Simulation summary

Q: What does r²SCAN+rVV10 give for a (101)-oriented InAlBi2 surface (space group I-42d) (top layer half a plane of Bi, then In)?
A: The change in distance of the outermost Bi atoms from the slab midplane on relaxation is -0.28 Å.

Task: estimate the r2SCAN result for the (0001) surface of TiCr2AlC2 (space group P63/mmc) (ending in Cr over C).
Answer: work function Φ 4.56 eV

Q: What does r²SCAN with HSE06 band edges give for the oxygen self-interstitial (O_i) in scheelite YNbO4?
A: The unpaired electron number in the q = +2 state is 0.00, the unpaired electron number in the q = +1 state is 1, the unpaired electron number in the q = 0 state is 0.00 and the unpaired electron number in the q = -2 state is 0.00.

Task: estimate the r²SCAN+rVV10 result for a (001)-oriented InSbS4 surface (space group P2/m) (top layer 2 S, then InSb, from the bulk band edges).
Answer: E_vac − E_VBM 6.60 eV

Task: estimate the r2SCAN result for a (010)-oriented Mo2N surface (space group Pbcn) (top layer N, then 2 Mo).
Answer: change in distance of the outermost N atoms from the slab midplane on relaxation -0.02 Å

Task: estimate the r²SCAN+rVV10 with HSE06 band edges result for antimony-site magnesium (Mg_Sb) in Sb2S3 (space group C2/m) (4i site, fractional coordinates 0.25, 0, 0.68, growth regime where this defect forms most readily).
Answer: formation energy with the Fermi level at midgap 0.57 eV

Q: What does r²SCAN+rVV10 give for a neutral Ho vacancy in Ho6CoTe2 (space group P-62m) (site 3f at 0.4 0 0, Ho-rich)?
A: The formation energy is 1.39 eV.

Task: estimate the r2SCAN result for a (110)-oriented Bi2GeO5 surface (space group Cmc21) (top layer Bi, then O and O).
Answer: direction-averaged surface stress (tensile positive) -0.5 N/m